Computed values

## the gas-phase dissociative electron attachment e⁻ + BCl2(OPh) → BCl2 + OPh⁻
B2GP-PLYP-D3(BJ)//ωB97X-D3(BJ) results
remark: not checked against measurements
thermodynamic threshold energy at 0 K: 2.69 eV

## an O vacancy near the interface of amorphous HfO2 on amorphous In3GaZn2O8, 2.9 Å into the amorphous In3GaZn2O8 from interface 1, total charge +1, reaction: H in the O vacancy → the vacancy + H on a nearby anion
DFT-r2SCAN results
remark: one path at one site in one model; not checked against measurements
ETS − EIS: 1.18 eV

## hexagonal GaN, titanium interstitial defect
DFT-r2SCAN results
remark: this charge state isn't settled
Bader charge of the Ti atom in charge state +1: 1.32 e

## InGaZnO4 (space group P2/m), substitutional chromium impurity at the gallium site, cation-ordered structure, total magnetic moment 2 μB for q = +1 and 3 μB for q = 0
HISS results
ΔQ (+1/0): 2.96 amu^½ Å
largest single-atom relaxation between charge states +1 and 0: 0.21 Å